Calculated properties

Within r2SCAN, a neutral Ni vacancy in NiCuSn2 (space group Pmma, No. 51) (32-atom host supercell) is found to have an average outward displacement of the defect's nearest neighbors of -0.086 Å and a maximum host-atom displacement of 0.318 Å. Within PBEsol, a (110) slab of Ti5Mn4Cu (space group P4/mmm, No. 123) (d_slab = 4.2 Å) is found to have an average nearest-neighbor distance of 2.378 Å, a separation of the film's two opposite outermost atomic planes of 2.232 Å and a shortest interatomic contact of 2.334 Å. Within PET-OMAD-S (machine-learned potential), Ga on the Ti site in Cr3Si-type Ti3Pt (substituted fraction x = 1/24) is found to have a substitution energy of 0.0 eV. Within r2SCAN, Si on the Ge site in GdNiAl4Ge2 (space group R-3m, No. 166) (substituted fraction x = 1/8) is found to have a density of states within about 0.4 eV of the Fermi energy of 0.217 states/eV per atom, a net μ_spin per cell of 28.01 Bohr magnetons and a largest atomic spin magnetic moment of 7.082 Bohr magnetons.